First-principles data

| compound | system | theory | remark | initial-state O 1s binding-energy shift (relative to its element's mean in the defect-free film) [eV] | initial-state O 1s binding-energy shift (relative to the same atom without the defect) [eV] |
|---|---|---|---|---|---|
| low-density a-InGaZnO4 model with ρ = 4.75 g·cm⁻³ | O atom (bonded to 1 Ga and 2 Zn; 3.85 Å from the defect) at an O vacancy (charge +2; the missing O was bonded to 2 In and 1 Ga; nearest metals Ga at 1.7 Å, In at 2.5 Å, In at 2.7 Å, Zn at 3.1 Å and In at 3.4 Å) | DFT (r2SCAN) | not checked against measurements; a learned potential made the glass; without the cell's charged background, about 0.2 eV higher per unit of positive charge; with the core hole its sign may differ | 0.50 | 0.15 |